DFT results

With r2SCAN+rVV10, we obtain for the (10-10) surface of BaPdAs [P-6m2] (ending in half a plane of Ba over Pd) a work function of 2.35 eV. With DFT (r2SCAN), we obtain for the (100) surface of BiIrO4 [P21/c] (ending in O over Bi) a work function of 4.92 eV.